Computed values

α-cristobalite SiO2(101) with 4.9 single silanols per nm², Co atom (in CoHS; bonded to S, and to 2 O of the surface) of the adsorbed product of the step O-Co(C5H5)* + H2S → O-Co(SH)* + CpH (earlier: CoCp2 binds at O-H and loses Cp as CpH), coverage 0.61 per nm² by HSE06 ΔSCF on r²SCAN+rVV10 geometries (remark: its lab check passed, but had no case like this; its calibration, in a metal, may not carry over; the product may have lower forms; less sure, as electrons probably drifted into a level that the hole pulls down; about the mean of a spin-split line; functionals disagree widely; less sure for a transition metal in a compound) → core-level Co 2p3/2 binding energy (from the vacuum level of the adsorbate-free surface, calibrated to one measured line) 787.96 eV
bare Co(0001), surface Co atom (bonded to 9 Co, and to Ru of the adsorbate; level with the adsorbate-free surface's top heavy atom; one of 3 alike) beside intact adsorbed RuCp2, coverage 1.19 per nm² by RPBE ΔSCF on r²SCAN+rVV10 geometries (remark: its lab check passed, but had no case like this; partly dissociated, with a bond stretched by over 18%; its calibration, in a metal, may not carry over; at best metastable, as a reacted form is lower; about the mean of a spin-split line) → core-level Co 2p3/2 binding energy (from the Fermi level, calibrated to one measured line) 778.25 eV
clean Si-Co-Si trilayer-terminated CoSi2(111), surface Co atom (bonded to 7 Si, and to C of the adsorbate; 0.5 Å below the adsorbate-free surface's top heavy atom) beside intact adsorbed Co2(CO)8, coverage 0.91 per nm² by RPBE ΔSCF on r²SCAN+rVV10 geometries (remark: its lab check passed, but had no case like this; its calibration, in a metal, may not carry over; at best metastable, as a reacted form is lower) → core-level Co 2p3/2 binding energy (from the Fermi level, calibrated to one measured line) 778.89 eV
clean Cu(111), Co atom (bonded to 5 C, and to Cu of the surface; one of 2 alike) of intact adsorbed Co2(CO)8, coverage 1.14 per nm² by PBEsol ΔSCF on r²SCAN+rVV10 geometries (remark: its lab check passed, but had no case like this; its calibration, in a metal, may not carry over; at best metastable, as a reacted form is lower; less sure for a transition metal in a compound) → core-level Co 2p3/2 binding energy (from the Fermi level, calibrated to one measured line) 779.63 eV